Calculated properties

crystal & symmetry & system & method & remark & result \\
\hline
(1 0 1)-oriented RhSi surface & Pnma, No. 62 & outer planes as cut: Rh2/Rh2/Si/Si at depths of 0.0/1.7/1.9/2.4 Å, axes: 5.6 × 3.1 × 6.4 Å & r2SCAN+rVV10//rev-vdW-DF2 & not checked against measurements & surface energy (at mid-range chemical potentials) 4.4 J/m2 \\
ZrO₂ with the monoclinic P21/c structure and dual cation substitution by La (6.25%) and W (3.12%) & - & stress-free, one quasi-random Zr29La2WO64 cell & DFT (LDA) & not checked against measurements & shortest edge of the pseudocubic cell 5.118 Å; middle edge of the pseudocubic cell 5.213 Å; longest edge of the pseudocubic cell 5.252 Å \\